Computed values

DFT-r2SCAN gives trigonal PbGeSi (space group P-3m1, no. 164) (-1.2% biaxial strain in the (0001) plane) (remark: doubtful) an energy difference ΔE with respect to the unstrained lattice of -2.098 meV/atom.

rev-vdW-DF2 predicts that trigonal In2B4PSb5 (space group P3m1, no. 156) (+1.5% biaxial strain in the (0001) plane, other dimensions held) (remark: doubtful) has an energy difference ΔE with respect to the unstrained lattice of 4.737 meV/atom.

PET-MAD-S 1.6+D3(BJ) (machine-learned potential) gives rhombohedral La2GeCl2 (space group R-3m, no. 166) (+0.8% biaxial strain in the (0001) plane) an energy difference ΔE with respect to the unstrained lattice of 0.955 meV/atom and a ⟨σ∥⟩ (tension positive) of 0.607 GPa.

PET-OMat-S (machine-learned potential) gives PbCd3SeTe3 (space group Pmm2) (+0.5% biaxial strain in the (001) plane) an energy difference ΔE with respect to the unstrained lattice of 0.142 meV/atom and a ⟨σ∥⟩ (tension positive) of 0.115 GPa.

r2SCAN+rVV10 predicts that trigonal ScGe2SbTe5 (space group P3m1, no. 156) (+1% biaxial strain in the (0001) plane) has an energy difference ΔE with respect to the unstrained lattice of 1.568 meV/atom and a ⟨σ∥⟩ (tension positive) of 0.886 GPa.

MACE-MPA-0 (machine-learned potential) predicts that FeCo3Pd (space group P-1) (+0.5% uniaxial strain along [010]) has an energy difference ΔE with respect to the unstrained lattice of 0.173 meV/atom and a tension-positive uniaxial stress of 0.912 GPa.

PET-MAD-S 1.6 (machine-learned potential) gives orthorhombic ordered YNi4Si0.5Ge0.5 (space group Immm, no. 71) (+2% biaxial strain in the (001) plane) an energy difference ΔE with respect to the unstrained lattice of 9.017 meV/atom and a ⟨σ∥⟩ (tension positive) of 5.272 GPa.

MACE-MPA-0 (machine-learned potential) gives RuO2 (space group P42/mnm) (+2.25% shear strain between [100] and [001]) an energy difference ΔE with respect to the unstrained lattice of 1.432 meV/atom and a tangential stress of 1.868 GPa.

DFT-r2SCAN gives tetragonal intermetallic MgRh4CoGa2 (space group P4/mmm, no. 123) (+1.2% shear strain between [001] and [110]) (remark: doubtful: the cells may be in different spin or electronic states, so their differences needn't come from the stated change) an energy difference ΔE with respect to the unstrained lattice of -1.106 meV/atom.

DFT-PBEsol predicts that cubic intermetallic CePt4In (space group F-43m, no. 216) (+2% biaxial strain in the (001) plane, other dimensions held) has an energy difference ΔE with respect to the unstrained lattice of 17.34 meV/atom and a ⟨σ∥⟩ (tension positive) of 7.230 GPa.

DFT-PBEsol gives 2H-CuAlO2 (space group P63/mmc) (+4.5% shear strain between [1-100] and [0001]) an energy difference ΔE with respect to the unstrained lattice of 2.399 meV/atom and a tangential stress of 1.720 GPa.

DFT (LDA) gives alpha-Mg2V2O7 (space group P21/c) (-3% uniaxial strain along [010]) an energy difference ΔE with respect to the unstrained lattice of 4.814 meV/atom and a tension-positive uniaxial stress of -4.243 GPa.